At the r²SCAN level, B on Ga's site next to a vacancy of Ga in wurtzite GaN (P63mc) (charge -2, C1 symmetry, local vibrational mode: the 2nd highest of 5 found about its light atoms, in a phonon gap) (remark: the defect has a further local mode, which wasn't calculated) shows a squared amplitude of the normalised mass-weighted eigenvector on one N atom at a distance of 1.65 Å from the defect B of 0.26, a squared amplitude of the normalised mass-weighted eigenvector on one N atom at a distance of 1.59 Å from the defect B of 0.20, a fraction of the mode's kinetic energy localized on the defect's B atom of 0.14, a squared amplitude of the normalised mass-weighted eigenvector on one N atom at a distance of 1.66 Å from the defect B of 0.13 and a squared amplitude of the normalised mass-weighted eigenvector on one N atom at a distance of 1.67 Å from the defect B of 0.12.